First-principles data

transition-state theory on optB88-vdW//r2SCAN+rVV10 (no better than guessing on published processes) run on uncovered TiN(100) vs. amorphous Si3N4 functionalized with NH2 at 4.3/nm² and NH at 4.3/nm², initial uptake of bis(cyclopentadienyl)ruthenium after the inhibitor acetic acid (100 Pa; a layer with a one-molecule gap in each cell wherever it stays), 10 Pa precursor partial pressure (remark: r2SCAN+rVV10 missed its lab check on sticking probabilities; first steps on ideal surfaces, not a film's selectivity; one patch of a glass that a learned potential made; the limits are for a further step that takes 1 s or no time; the slab has a lower form; this approach missed its lab check on selectivity; uptake on TiN(100) is rough) finished: lower limit of log10 of the uptake rate on TiN(100) over that on Si3N4 at 150 °C = 23.6, log10 of the TiN(100)/Si3N4 uptake rate ratio, upper limit, at 150 °C = 31.6